We ran r²SCAN on Ca$_{3}$Cu$_{6}$Al$_{2}$ (space group Im-3m) and found that its field gradient Vzz (Ca) is 2.74 ×10²¹ V/m², its field gradient's asymmetry (Ca) is 0.00, its quadrupole coupling size (Ca) is 2.70 MHz, its highest NQR line (Ca) is 0.578 MHz, its field gradient Vzz (Cu) is 5.23 ×10²¹ V/m² and its field gradient's asymmetry (Cu) is 0.07.
We ran r²SCAN on Ni$_{6}$GeSb (space group P4/mmm) and found that its field gradient Vzz (Ge) is -1.26 ×10²¹ V/m², its field gradient's asymmetry (Ge) is 0.00, its quadrupole coupling size (Ge) is 5.95 MHz, its highest NQR line (Ge) is 0.992 MHz, its field gradient Vzz (Sb) is 3.13 ×10²¹ V/m² and its field gradient's asymmetry (Sb) is 0.00.
We ran r2SCAN+rVV10 on Hg(PF$_{6}$)Cl (space group C2) and found that its field gradient Vzz (P) is -0.26 ×10²¹ V/m², its field gradient's asymmetry (P) is 0.43, its field gradient Vzz (Cl) is 26.5 ×10²¹ V/m², its field gradient's asymmetry (Cl) is 0.59, its quadrupole coupling size (Cl) is 52.3 MHz and its highest NQR line (Cl) is 27.7 MHz.
When Cs$_{3}$Ag$_{2}$NpBr$_{9}$ (space group P-3m1) is calculated with r2SCAN+U, the field gradient Vzz (Ag) is 2.67 ×10²¹ V/m² and the field gradient's asymmetry (Ag) is 0.03.